tetragonal Ba-Ir-Ag-In compound BaIrAgIn₂ (No. 123) | r2SCAN meta-GGA | product of resistivity and electron mean free path along the least favourable axis 43.4 ×10⁻¹⁶ Ω m²
CsCe2NiS5 (Immm) | r2SCAN meta-GGA | product of resistivity and electron mean free path along the least favourable axis 245 ×10⁻¹⁶ Ω m²
Pt9Si2Sb (P4/mmm) | r2SCAN meta-GGA | product of resistivity and electron mean free path along the least favourable axis 33.6 ×10⁻¹⁶ Ω m²
Hf2Ru5B4 (Pbam) | r2SCAN meta-GGA | product of resistivity and electron mean free path along the least favourable axis 51.8 ×10⁻¹⁶ Ω m²
V6Mo (C2/m) | r2SCAN meta-GGA | product of resistivity and electron mean free path along the least favourable axis 10.3 ×10⁻¹⁶ Ω m²
tetragonal ordered Pd₃In₀.₇₅Ga₀.₂₅ (No. 123) | r2SCAN meta-GGA | product of resistivity and electron mean free path along the least favourable axis 14.8 ×10⁻¹⁶ Ω m²
Sr3Pt8Sn (R3m) | r2SCAN meta-GGA | product of resistivity and electron mean free path along the least favourable axis 20.7 ×10⁻¹⁶ Ω m²
rhombohedral Ba-Cu-Ag compound BaCu₂Ag (No. 166) | r2SCAN meta-GGA | product of resistivity and electron mean free path along the least favourable axis 31.9 ×10⁻¹⁶ Ω m²
LaCe3Y2N6 (C2/m) | r2SCAN meta-GGA | product of resistivity and electron mean free path along the least favourable axis 43.3 ×10⁻¹⁶ Ω m²
tetragonal CuAuO₂ (copper gold oxide) (No. 98) | r2SCAN meta-GGA | product of resistivity and electron mean free path along the least favourable axis 29.5 ×10⁻¹⁶ Ω m² | transport spin polarisation -70 %
NdFeSi2 (Cmcm) | r2SCAN meta-GGA | product of resistivity and electron mean free path along the least favourable axis 39.5 ×10⁻¹⁶ Ω m²
monoclinic Ni-Cu compound NiCu₅ (No. 8) | r2SCAN meta-GGA | product of resistivity and electron mean free path along the least favourable axis 8.71 ×10⁻¹⁶ Ω m²
tetragonal Mg-Fe-Pt compound Mg₃FePt₄ (No. 123) | r2SCAN meta-GGA | product of resistivity and electron mean free path along the least favourable axis 22.9 ×10⁻¹⁶ Ω m²
Pd5InSi (P4/mmm) | r2SCAN meta-GGA | product of resistivity and electron mean free path along the least favourable axis 15.5 ×10⁻¹⁶ Ω m²
tetragonal Tl₄VSe₄ (thallium vanadium selenide) (No. 121) | r²SCAN+rVV10 | product of resistivity and electron mean free path along the least favourable axis 154 ×10⁻¹⁶ Ω m² | transport spin polarisation 100 %
Rb5GaAs2 (R-3m) | r²SCAN+rVV10 | product of resistivity and electron mean free path along the least favourable axis 63.0 ×10⁻¹⁶ Ω m²